First-principles data

We ran PBEsol on HSE06 geometries on Li on Al's site next to Sc on Al's site in wurtzite AlN [P63mc] (charge 0, spin 1, about Cs symmetry, nucleus: Sc with 5 N at 2.02 to 2.88 Å, part of the defect, 4.42 Å from the atom with the most spin) (remark: transition-metal guests' couplings missed their lab check) and found that its a_iso(⁴⁵Sc) is -0.15 MHz and its anisotropic hyperfine constant b of ⁴⁵Sc (A∥ = a + 2b) is 3.96 MHz.

When Mo(CO)6 adsorbed on fluorinated rutile TiO2(110), with 5.2 terminal F and 5.2 bridging F per nm² (coverage 0.87 per nm², intact) is calculated with HSE06-D3//r²SCAN+rVV10 (remark: not checked against measurements; the gap nearly closes, so it's sensitive to the cell and method; depends on the slab's thickness; the surface is metastable, as it has a lower form), the E_ads (negative for stable adsorption) is -0.59 eV.